Simulation summary

| Crystal | Symmetry | Method | Result |
|---|---|---|---|
| (010) La1 N6 Sc1 W2 surface | C2/c | r²SCAN | surface energy per unit area 1.16 J/m2 |
| Cs2 Na1 Se1 Si1 | P-42m | HSE | calculated energy gap 1.91 eV |